Within r2SCAN+rVV10, Ca6Zn23 (Fm-3m, No. 225) (remark: the magnetic order is undecided) is found to have a maximum atomic magnetic moment μ_max of 0.03 μB, a saturation magnetic polarisation J_s of 0.02 T and an absolute DOS spin polarization at E_F of 4 %.